[scalar-relativistic r2SCAN] free pair of neutral calcium and nickel atoms, for the lowest state found, signed by the polarity of the nickel end: permanent dipole moment (PDM) at R = 0.5 Å = -5.06 D, permanent dipole moment (PDM) at R = 0.6 Å = 2.84 D, permanent dipole moment (PDM) at R = 0.7 Å = -0.99 D, permanent dipole moment (PDM) at R = 0.8 Å = -2.51 D, permanent dipole moment (PDM) at R = 0.9 Å = -3.46 D, permanent dipole moment (PDM) at R = 1 Å = -4.12 D
[rev-vdW-DF2] gaseous Mn(CO)5Br, from the crystal with space group Pnma, 4 formula units per primitive cell: electric dipole moment = 2.33 D, lowest harmonic wavenumber = 54 cm-1, average Mn–Br bond length = 2.516 angstrom, average Mn–C bond length = 1.842 angstrom
[ωB97M-V without VV10//ωB97X-D3(BJ)] gaseous Nb(O)Me3, name: trimethyloxoniobium: electric dipole moment = 2.77 D
[PBE0-D3(BJ)] gaseous SiH3(NHMe): molecular dipole moment = 1.23 D, E_HOMO = -6.81 eV, calculated frontier orbital energy gap = 6.56 eV, ZPVE = 207.2 kJ/mol, standard molar entropy at 298 K = 306 J/(mol K), harmonic ν̃ of the most intense IR band = 2160 cm-1
[ωB97M-V without VV10//ωB97X-D3(BJ)] gaseous GeCl3(StBu), name: (tert-butanethiolato)trichlorogermane: electric dipole moment = 3.45 D
[rev-vdW-DF2] gaseous Rh(C15H21Si) (C15H21Si has SMILES CC1=C(C)C(C[Si](C)(C)c2ccc[cH-]2)=C1C), from the crystal with space group P-1, 4 formula units per primitive cell, hypothetical packing copied from the Co analogue: electric dipole moment = 1.62 D, average Rh–C bond length = 2.179 angstrom
[scalar-relativistic r2SCAN] free pair of neutral copper and mercury atoms, for the lowest state found, signed by the polarity of the mercury end: permanent dipole moment (PDM) at R = 1.4 Å = 0.76 D, permanent dipole moment (PDM) at R = 1.5 Å = 0.72 D, permanent dipole moment (PDM) at R = 1.6 Å = 0.69 D, permanent dipole moment (PDM) at R = 1.8 Å = 0.64 D, permanent dipole moment (PDM) at R = 2 Å = 0.61 D, permanent dipole moment (PDM) at R = 2.2 Å = 0.61 D
[ωB97M-V without VV10//ωB97X-D3(BJ)] gaseous Hf(SH)4, name: tetrakis(sulfanyl)hafnium: electric dipole moment = 0.01 D